Ti2WIn (space group P4/mmm) (partner: Zn(0001), face: (1 1 0)) was studied in r²SCAN, where its r2SCAN work of adhesion to Zn(0001) equals 2.16 J m⁻², its wetting ratio W$_{ad}$/2γ with Zn(0001) (r²SCAN) equals 2.78 and its interfacial energy with Zn(0001) (r2SCAN) equals 0.35 J m⁻². Within r²SCAN, InHf$_{3}$ (space group Pm$\bar{3}$m) (partner: Zn(0001)) is found to have a r2SCAN work of adhesion to Zn(0001) of 2.67 J m⁻² and a wetting ratio W$_{ad}$/2γ with Zn(0001) (r²SCAN) of 3.43.